Computed values

r2SCAN on HSE06 geometries run on MgO in Fm-3m, Cu on Mg's site, charge 0, spin 1/2, about D4h symmetry, nucleus: Cu with 6 O at 2.03 to 2.16 Å, part of the defect and with the most spin (remark: not checked against measurements) finished: quadrupole coupling eQVzz/h of ⁶³Cu = -131 MHz
DD-PBE0 on HSE06 geometries run on diamond-cubic Ge in Fd-3m, Cu on Ge's site, at the measured lattice, charge 0, spin 1/2, about Cs symmetry, nucleus: Cu with 4 Ge at 2.30 to 2.38 Å, part of the defect and with the most spin (remark: not checked against measurements; probably depends on the cell's size; sensitive to the k-mesh; rough, as it's sensitive to the k-mesh) finished: quadrupole coupling eQVzz/h of ⁶³Cu = 33.2 MHz
PBEsol on HSE06 geometries run on diamond cubic silicon, Sn substitutional adjacent to a Cu interstitial, charge 0, spin 1/2, about C2v symmetry, nucleus: Cu with 9 Si at 2.44 to 2.79 Å and 1 Sn at 2.77 Å, part of the defect and with the most spin (remark: not checked against measurements; probably depends on the cell's size) finished: quadrupole coupling eQVzz/h of ⁶³Cu = 3.62 MHz
DD-PBE0 on HSE06 geometries run on zinc-blende silicon carbide, Cu incorporated on the Si sublattice, 3C polytype, charge -2, spin 1/2, about C1 symmetry, nucleus: Cu with 4 C at 2.01 to 2.04 Å, part of the defect and with the most spin (remark: not checked against measurements) finished: quadrupole coupling eQVzz/h of ⁶³Cu = 40.8 MHz